Calculated properties

- molybdenite (MoS2) (space group P6_3/mmc, no. 194), substitutional Gd on the Mo site (Gd_Mo): DD-RSH-CAM distance between Gd and its nearest neighbor S in the 0 charge state 2.60 angstrom, Δr(Gd) from the lattice site, q = 0 0.03 angstrom, distance between Gd and its nearest neighbor S in the -1 charge state 2.60 angstrom, Δr(Gd) from the lattice site, q = -1 0.02 angstrom, distance between Gd and its nearest neighbor S in the -2 charge state 2.60 angstrom, Δr(Gd) from the lattice site, q = -2 0.02 angstrom